Calculated properties

Q: What does r²SCAN shifted to the HSE06 gap give for BeBa₂O₃ (Cmce)?
A: The long-wavelength index of refraction is 1.93, the electronic dielectric constant is 3.71, the optical constant n at 589 nm is 1.96, the Δn(λ → ∞) is 0.026, the birefringence at 589 nm is 0.030 and the Abbe value is 36.

Q: What does r²SCAN give for GaAu (I4/mcm)?
A: The optical dielectric constant (real part, 633 nm) is 7.4 and the imaginary relative permittivity (2nk) at 633 nm is 24.

Q: What does HSE give for YbAl2Si2O8 (P-3c1)?
A: The theoretical smallest direct band-gap energy E_g,dir is 2.36 eV, the bandgap calculated with spin–orbit coupling (SOC) is 1.69 eV and the theoretical minimum direct band gap with spin-orbit coupling is 1.69 eV.

Task: estimate the r²SCAN+U+rVV10 result for FeTa2F12 (P-1).
Answer: in-plane hole effective mass 30 m0, m_h* (DOS) 18 m0, N_v at 300 K 1.9e+21 cm⁻³ and ΔE to VB top of opposite spin 2.08 eV

Q: What does r²SCAN give for GaNiLaN (P4/nmm)?
A: The electric field gradient (EFG) V_zz at nitrogen nuclei is 1.50 ×10²¹ V/m², the N quadrupolar asymmetry parameter η_Q is 0.00, the N NQCC (absolute value) is 0.739 MHz and the highest zero-field quadrupole resonance frequency of the N nuclei is 0.555 MHz.

Task: estimate the r²SCAN+rVV10 result for La₃Ge₃Br₂ (C2/m).
Answer: shear modulus 34.2 GPa, modulus of elasticity 86.5 GPa, Poisson ratio 0.26, volumetric mass density 6.05 g/cm3, B 60.8 GPa and universal anisotropic index 0.30

Task: estimate the HSE result for Bi₂SnCa (P4/mmm).
Answer: theoretical bandgap 0.00 eV

Q: What does r²SCAN give for GaInZn₂Sc₄ (R3̄m) (remark: metallic, and in good metals electrons carry most of the heat)?
A: The B/G is 1.77, the compressional wave velocity is 5.19 km/s, the transverse elastic wave velocity v_t is 2.94 km/s, the mean acoustic wave velocity is 3.27 km/s, the Debye characteristic temperature is 363 K and the minimum phonon thermal conductivity is 0.85 W/(m·K).